First-principles data

C7H6Cl2O3S (P-1)
functional: r²SCAN+rVV10
energy offset between the first and second valence bands: 0.21 eV

DyPrRb2Te4 (P2/m)
functional: r²SCAN+rVV10
energy offset between the first and second valence bands: 0.00 eV